{"compound": "MoZnSrBaO₆", "space_group": "F4̄3m", "method": "GGA-PBEsol", "shear elastic modulus [GPa]": 65, "Young's modulus [GPa]": 169}